Calculated properties

Calculations on H_i near the a-SiO2/a-InGaZnO4 interface (on the a-SiO2 side, 0.6 Å from interface 2, bonds: 1 O at charge +1, 1 In and 1 Zn at charge -1) with r2SCAN (remark: one site in one model; one charge is only metastable; includes a wider rearrangement of the stack; its depth differs with its charge; the same calculation in HSE06 missed its lab check) yield an ε(+1/-1) − E_VBM, a-InGaZnO4 of 2.59 eV.